Li2TlBiO4 [I-42m] was studied in MACE-MPA-0 (machine-learned potential), where its cell volume per atom equals 14.1 Å3/atom.
Zr3Pt4Sb4 (zirconium platinum antimonide) [I-42m] was studied in DFT-r2SCAN, where its cell volume per atom equals 23.2 Å3/atom.
Within DFT-r2SCAN, Mg2AuAlTe4 [I-42m] is found to have a static εr of 9.8.
Sc3Se2S2 [C2/m] was studied in optB88-vdW, where its density of electronic states g(E) within roughly 0.2 eV on either side of the Fermi level equals 0.311 states/eV per atom.
Ti4NiAu [P4/mmm] was studied in DFT-PBEsol, where its bulk modulus equals 152 GPa.
RbSc2Cl7 [Cmmm] (+1.5% biaxial strain in the (001) plane) was studied in DFT-r2SCAN, where its theoretical band gap equals 2.85 eV.
Within DFT-r2SCAN, Si3Ge2Sn [I-4m2] (-3.6% uniaxial strain along [001]) is found to have a cell volume per atom of 22.7 Å3/atom.
Within DFT-PBEsol, Ru3Cu2Ag [P3m1] is found to have an unscreened plasma frequency along c of 3.879 eV, a mean ρ0 × λ over crystal directions of 6.940 10⁻¹⁶ Ω m², a bulk resistivity × MFP, basal plane of 5.501 10⁻¹⁶ Ω m², a ρλ along the c-axis of 14.56 10⁻¹⁶ Ω m², a polycrystalline Poisson's ratio ν (Hill average) of 0.323 and a longitudinal sound speed in the polycrystalline material of 5.517 km/s.
Pb3MgGeTe5 [R3m] (at the lattice parameters of Pb3MgSnTe5) was studied in DFT-PBEsol, where its lowest zone-centre optic mode frequency (negative when imaginary) equals 17.65 cm-1.
the Co-Au-Cu compound Co2AuCu [P4/mmm] was studied in DFT-r2SCAN, where its cell volume per atom equals 12.9 Å3/atom.
Within DFT-HSE06, BeHgCdTe3 (beryllium mercury cadmium telluride) [Imm2] is found to have a crystallographic density Dx of 6.380 g cm⁻³, an average nearest-neighbor distance ⟨dNN⟩ of 2.665 Å, an a-axis lattice constant of 4.361 Å, a lattice constant b of 4.374 Å, a cell length c of 19.23 Å and a Cd-site bond length averaged over the 4 nearest neighbours of 2.811 Å.
Y2AlInO6 (yttrium aluminum indium oxide) [Cm] (-3% (100) biaxial strain) was studied in N12-SX, where its theoretical band gap equals 4.78 eV.
the Ag-Pt-Ni-Zn compound AgPtNiZn [I-4m2] was studied in DFT-r2SCAN, where its density of electronic states g(E) within roughly 0.2 eV on either side of the Fermi level equals 0.504 states/eV per atom, its average Fermi velocity equals 5.900 10⁵ m/s, its ħω_p (directional average) equals 6.362 eV, its intraband plasma frequency ωp (E ∥ ab) equals 6.320 eV, its unscreened plasma frequency along c equals 6.446 eV and its mean ρ0 × λ over crystal directions equals 8.704 10⁻¹⁶ Ω m².
NaGaSbH [P3m1] was studied in r2SCAN+D3(BJ), where its theoretical band gap equals 1.24 eV.
Within rev-vdW-DF2, silver aluminium telluride [Pmn21] is found to have a formation energy per atom of -0.33 eV/atom.
the Hg-Au-Cu compound Hg5AuCu2 [I4/mmm] was studied in MACE-MPA-0 (machine-learned potential), where its formation energy per atom equals 0.23 eV/atom.
Within r2SCAN+D3(BJ), Mo3SnS7Te [P3m1] (+0.5% uniaxial strain parallel to [1-100]) is found to have a mean strain normal to the load axis of -0.098 %.
Rb2K2Sr3CaAs4 [Fmm2] was studied in DD-r2SCANH, where its theoretical band gap equals 2.13 eV.
Within DFT-r2SCAN, calcium fluoroberyllate [I41/a] (shear strain of +1.8% between the [110] and [001] directions) is found to have an average nearest-neighbor distance ⟨dNN⟩ of 1.692 Å, a shortest center-to-vertex distance in the Ca coordination polyhedron of 2.333 Å and a largest Ca–ligand distance in the first coordination shell of 2.410 Å.
BaMg2O3 (barium magnesium oxide) [Immm] was studied in G0W0+BSE, where its 589 nm refractive index with excitonic contributions included equals 1.979.
MgCdTe2 (magnesium cadmium telluride) [R3m] was studied in MS0, where its cell volume per atom equals 34.4 Å3/atom.
Fr6Se2IBr [P-6m2] (+2% (0001) biaxial strain) was studied in DFT-r2SCAN (remark: doubtful: two programs disagree under PBEsol), where its cell length c equals 8.942 Å and its (0001) out-of-plane strain equals -1.338 %.
Within DFT-HSE06, CsNaGe2F6 [Pm] is found to have a lowest zone-centre optic mode frequency (negative when imaginary) of 36.72 cm-1.
SrPbBr3Cl [Pmm2] was studied in DFT-PBEsol (remark: doubtful), where its hole conductivity effective mass (directional harmonic mean) equals 1.188 m₀.